Fe-Ni compound Fe3Ni2 (C2/m), (110)-oriented surface, t_film = 7.5 Å by MACE-MPA-0 (machine-learned potential) → specific surface energy 2.53 J/m^2
LaNiBN (001) (P4/nmm), t_film = 7.4 Å by PBEsol → specific surface energy 0.99 J/m^2
ThCr2Si2-type BaRh2As2 (101) (I4/mmm), t_film = 11.5 Å by PET-OMAD-S (machine-learned potential) → specific surface energy 0.93 J/m^2
tantalum niobium nitride (TaNb5N6) (P-62m), (10-10)-oriented surface, t_film = 8.9 Å by PBE → specific surface energy 2.85 J/m^2
rock-salt niobium carbide (110), t_film = 12.6 Å by WC (remark: doubtful: it includes the strain energy of another functional's geometry) → specific surface energy 3.37 J/m^2; vs lab value: NbC (Fm-3m): mean surface energy 2.35 J/m²
ordered Hf0.5Ti0.5O2 (010) (P2_12_12), t_film = 7.6 Å by rev-vdW-DF2 (remark: doubtful: it includes the strain energy of another functional's geometry) → specific surface energy 1.55 J/m^2
w-boron nitride (10-10) (P6_3mc), t_film = 8.8 Å by PET-MAD-S 1.6 (machine-learned potential) → specific surface energy 2.17 J/m^2
ordered Ta0.5Nb0.5C (110) (P4/mmm), t_film = 8.9 Å by WC (remark: doubtful: it includes the strain energy of another functional's geometry) → specific surface energy 1.75 J/m^2
Fe-Ni compound FeNi (R-3m), (11-20)-oriented surface, t_film = 7.6 Å by PBE → specific surface energy 2.19 J/m^2
Fe2GeS2Se (010) (Pc), t_film = 11.2 Å by PBEsol (remark: doubtful) → specific surface energy 1.40 J/m^2
wurtzite ZnO (P63mc), (10-10) surface, 11.2 Å film by PBEsol → specific surface energy 1.00 J/m^2
Ni-Cu compound Ni2Cu5 (C2/m), (100)-oriented surface, t_film = 12.3 Å by MEAM (force field) → specific surface energy 1.43 J/m^2
Sr2ZnWO6 (P21/c), (010) surface, 11.4 Å film by PBE → specific surface energy 1.03 J/m^2
copper germanium selenide (Cu2GeSe3) (Cc), (010)-oriented surface, t_film = 5.9 Å by LDA (remark: doubtful: it includes the strain energy of another functional's geometry) → specific surface energy 0.50 J/m^2
PdAl2 (Fm-3m), (311) surface, 8.9 Å film by PBEsol → specific surface energy 1.73 J/m^2
D022 TaPd3 (100), t_film = 5.9 Å by PET-MAD-S 1.6 (machine-learned potential) → specific surface energy 2.30 J/m^2
trigonal barium disilicide (11-20) (P-3m1), t_film = 4.1 Å by r2SCAN → specific surface energy 0.63 J/m^2
titanium vanadium oxide (TiVO4) (Pmn2_1), (100)-oriented surface, t_film = 7.4 Å by PBE+U (remark: doubtful: it includes the strain energy of another functional's geometry) → specific surface energy 0.50 J/m^2
LaAgZnAs2 (P3m1), (11-20) surface, 6.4 Å film by PBE+D3(BJ) (remark: doubtful: it includes the strain energy of another functional's geometry) → specific surface energy 1.05 J/m^2
GdFeO3-type SRO (001), t_film = 8.3 Å by PBEsol → specific surface energy 1.26 J/m^2
SnSi2CGe2 (11-20) (P3m1), t_film = 7.6 Å by PBEsol → specific surface energy 1.15 J/m^2
lutetium ruthenium silicide (LuRu2Si2) (I4/mmm), (100)-oriented surface, t_film = 6.2 Å by PBEsol (remark: doubtful: it includes the strain energy of another functional's geometry) → specific surface energy 2.55 J/m^2
Ta2BP (11-20) (R-3m), t_film = 8.3 Å by SevenNet-l3i5 (machine-learned potential) → specific surface energy 2.07 J/m^2
Ag-In-Sn compound AgInSn (Cm), (010)-oriented surface, t_film = 4.3 Å by PET-OMat-S (machine-learned potential) → specific surface energy 0.41 J/m^2
Ni-Cu-Al compound NiCuAl (Cm), (010)-oriented surface, t_film = 4.1 Å by AM05 (remark: doubtful: it includes the strain energy of another functional's geometry) → specific surface energy 2.32 J/m^2
chalcopyrite zinc germanium phosphide (110), t_film = 7.8 Å by PBE+D3(BJ) (remark: doubtful: it includes the strain energy of another functional's geometry) → specific surface energy 0.98 J/m^2
ordered Hg0.5Zn0.5S (11-20) (R3m), t_film = 6.0 Å by PET-OMat-S (machine-learned potential) → specific surface energy 0.25 J/m^2
SnSi3C4 (P3m1), (11-20) surface, 4.8 Å film by PET-OMat-S (machine-learned potential) → specific surface energy 2.09 J/m^2
B2NP (P3m1), (11-20) surface, 5.8 Å film by PBEsol → specific surface energy -0.18 J/m^2
B1 aluminum nitride (110), t_film = 7.2 Å by PBE+D3(BJ) (remark: doubtful: it includes the strain energy of another functional's geometry) → specific surface energy 3.87 J/m^2
lanthanum iron silicide (LaFeSi) (P4/nmm), (100)-oriented surface, t_film = 6.1 Å by vdW-DF-C09 (remark: doubtful: it includes the strain energy of another functional's geometry) → specific surface energy 1.69 J/m^2
zinc-blende GaP (F-43m), (110) surface, 9.6 Å film by LDA (VWN) (remark: doubtful: it includes the strain energy of another functional's geometry) → specific surface energy 1.00 J/m^2; vs lab value: surface energy 1.9 J/m² (zinc-blende, (110) face)